With the RPA on a second structure type (on r2SCAN's orbitals), we obtain for chalcopyrite LiInTe₂ a RPA relative energy of the α-NaFeO₂-type phase of 108 meV atom⁻¹ and an abs(E_RPA − E_RPA(α-NaFeO₂-type)) of 108 meV atom⁻¹.
With the RPA on a second structure type (on r2SCAN's orbitals), we obtain for chalcopyrite CdSiP₂ a RPA relative energy of the α-NaFeO₂-type phase of 316 meV atom⁻¹ and an abs(E_RPA − E_RPA(α-NaFeO₂-type)) of 316 meV atom⁻¹.
Calculations on Al2GeTe (I-42d) with the RPA on a second structure type (on r2SCAN's orbitals) yield a RPA relative energy of the α-NaFeO₂-type phase of 251 meV atom⁻¹ and an abs(E_RPA − E_RPA(α-NaFeO₂-type)) of 251 meV atom⁻¹.